Simulation summary

one-shot HSE06 on r²SCAN+rVV10 orbitals and geometries gives a free-standing (010) film of 6 cation layers cut from antipolar orthorhombic (Pbca) Hf0.5Zr0.5O2 (indexed on a 10.0 × 5.2 × 5.1 Å cell, Hf and Zr in alternate planes, with 2 HF taken up on each face per 51 Å² cell) (remark: not checked against measurements; sensitive to the arrangement of H; the k-mesh can miss a band edge) an electron affinity (EA) from the bulk conduction band minimum, higher-vacuum-level face of 2.88 eV and an electron affinity measured from the bulk E_C to the lower of the two surface vacuum levels of 2.81 eV.